Computed values

| compound | system | theory | remark | result |
|---|---|---|---|---|
| amorphous HfO2 with 6.7 OH per nm² | trichloro(cyclopentadienyl)hafnium adsorbed on a full inhibitor layer of aniline (bound by aniline + OH* → C6H6N* + H2O; 4.2 per nm²), 1.19 nm² cell | transition-state theory on ωB97M-V//r2SCAN+rVV10 | not checked against measurements; one patch of a glass that a learned potential made; with estimated vibrations | log10 of the molecular desorption rate constant in s⁻¹ at 150 °C 10.9; log10 of the molecular desorption rate constant in s⁻¹ at 250 °C 12.2; log10 of the molecular desorption rate constant in s⁻¹ at 350 °C 13.1 |
| bare W(110) surface | reaction WF6 → WF5* + F* at a full inhibitor layer of butanethiol (bound by BuSH → C4H9S* + ½ H2; 6.1 per nm²), less one molecule per cell,, 1.48 nm² supercell | r2SCAN+rVV10 | the inhibitors move aside, over an unknown barrier; the reference layer relaxed to a lower form | Bader net atomic charge of the reacting F at the saddle point -0.75 e |